triclinic C₈H₁₂BClN₄Se₂Zn (space group P1̄) by r2SCAN+rVV10 shifted to the HSE06 gap => refractive index at 589 nm for light polarized at 22° to b 1.78, refractive index at 589 nm at 29° to the c axis 1.88, refractive index for 589 nm light polarised at an angle of 49° to the a-axis 2.07
tetragonal Rb₂CeS₂Cl₂ (space group I4/mmm) by r2SCAN+rVV10 => splitting of the top two valence bands 1.15 eV